Computed values

| compound | space group | theory | result |
|---|---|---|---|
| silver cadmium gallium selenide AgCd2GaSe4 | #121 | r2SCAN+rVV10 and r2SCAN | 11 component of the elastic stiffness tensor in Voigt notation 71.4 GPa; 12 component of the elastic stiffness tensor in Voigt notation 51.5 GPa; 13 component of the elastic stiffness tensor in Voigt notation 51.1 GPa; 33 component of the elastic stiffness tensor in Voigt notation 65.5 GPa; 44 component of the elastic stiffness tensor in Voigt notation 22.0 GPa; 66 component of the elastic stiffness tensor in Voigt notation 23.4 GPa |
| C4H6FN3Zn | I-42d | r2SCAN+rVV10 and r2SCAN | 11 component of the elastic stiffness tensor in Voigt notation 83.2 GPa; 12 component of the elastic stiffness tensor in Voigt notation 15.5 GPa; 13 component of the elastic stiffness tensor in Voigt notation 28.1 GPa; 33 component of the elastic stiffness tensor in Voigt notation 50.2 GPa; 44 component of the elastic stiffness tensor in Voigt notation 11.4 GPa; 66 component of the elastic stiffness tensor in Voigt notation 2.4 GPa |
| Cu2MoTe4 | I-42m | r2SCAN+rVV10 and r2SCAN | 11 component of the elastic stiffness tensor in Voigt notation 71.7 GPa; 12 component of the elastic stiffness tensor in Voigt notation 15.2 GPa; 13 component of the elastic stiffness tensor in Voigt notation 12.4 GPa; 33 component of the elastic stiffness tensor in Voigt notation 33.8 GPa; 44 component of the elastic stiffness tensor in Voigt notation 12.5 GPa; 66 component of the elastic stiffness tensor in Voigt notation 24.8 GPa |
| Cs2Hg3I8 | Cm | r2SCAN+rVV10 and r2SCAN | 44 component of the elastic stiffness tensor in Voigt notation 3.4 GPa; 55 component of the elastic stiffness tensor in Voigt notation 4.4 GPa; 66 component of the elastic stiffness tensor in Voigt notation 6.1 GPa; 15 component of the elastic stiffness tensor in Voigt notation 0.9 GPa; 25 component of the elastic stiffness tensor in Voigt notation -2.6 GPa; 35 component of the elastic stiffness tensor in Voigt notation 0.3 GPa |
| Sn3PS4F3 | #146 | r2SCAN meta-GGA | 15 component of the elastic stiffness tensor in Voigt notation 0.1 GPa |
| Cd2Ge2As3P | #5 | r2SCAN+rVV10 and r2SCAN | 46 component of the elastic stiffness tensor in Voigt notation 0.6 GPa |
| SrSn3Se4 | Pm | r2SCAN+rVV10 and r2SCAN | 11 component of the elastic stiffness tensor in Voigt notation 52.8 GPa; 12 component of the elastic stiffness tensor in Voigt notation 37.2 GPa; 13 component of the elastic stiffness tensor in Voigt notation 11.5 GPa; 22 component of the elastic stiffness tensor in Voigt notation 75.6 GPa; 23 component of the elastic stiffness tensor in Voigt notation 12.6 GPa; 33 component of the elastic stiffness tensor in Voigt notation 65.8 GPa |
| Ag2CdGeS4 | #33 | r2SCAN meta-GGA | 11 component of the elastic stiffness tensor in Voigt notation 81.3 GPa; 12 component of the elastic stiffness tensor in Voigt notation 48.8 GPa; 13 component of the elastic stiffness tensor in Voigt notation 47.5 GPa; 22 component of the elastic stiffness tensor in Voigt notation 75.2 GPa; 23 component of the elastic stiffness tensor in Voigt notation 42.9 GPa; 33 component of the elastic stiffness tensor in Voigt notation 96.5 GPa |
| hafnium titanium sulfide HfTiS6 | #6 | r2SCAN+rVV10 and r2SCAN | 46 component of the elastic stiffness tensor in Voigt notation 1.0 GPa |
| MnIn2Se2S2 | #5 | r2SCAN+rVV10 and PBEsol+U | 44 component of the elastic stiffness tensor in Voigt notation 25.0 GPa; 55 component of the elastic stiffness tensor in Voigt notation 8.5 GPa; 66 component of the elastic stiffness tensor in Voigt notation 24.3 GPa; 15 component of the elastic stiffness tensor in Voigt notation -0.9 GPa; 25 component of the elastic stiffness tensor in Voigt notation -0.4 GPa; 35 component of the elastic stiffness tensor in Voigt notation 0.6 GPa |
| Sn4SeS3 | #6 | r2SCAN+rVV10 and r2SCAN | 11 component of the elastic stiffness tensor in Voigt notation 36.3 GPa; 12 component of the elastic stiffness tensor in Voigt notation 33.5 GPa; 13 component of the elastic stiffness tensor in Voigt notation 18.8 GPa; 22 component of the elastic stiffness tensor in Voigt notation 82.6 GPa; 23 component of the elastic stiffness tensor in Voigt notation 15.8 GPa; 33 component of the elastic stiffness tensor in Voigt notation 53.9 GPa |
| Zn2Sn2Sb3P | #5 | r2SCAN+rVV10 and r2SCAN | 44 component of the elastic stiffness tensor in Voigt notation 39.6 GPa; 55 component of the elastic stiffness tensor in Voigt notation 27.4 GPa; 66 component of the elastic stiffness tensor in Voigt notation 39.2 GPa; 15 component of the elastic stiffness tensor in Voigt notation -8.8 GPa; 25 component of the elastic stiffness tensor in Voigt notation 0.1 GPa; 35 component of the elastic stiffness tensor in Voigt notation 9.2 GPa |